How well do first-principles methods describe Rb3CoCl5 (I4/mcm)?

Néel temperature
- calculated, r²SCAN+U+rVV10: 0.51 K
- experiment: 1.14 K (tetragonal, specific heat)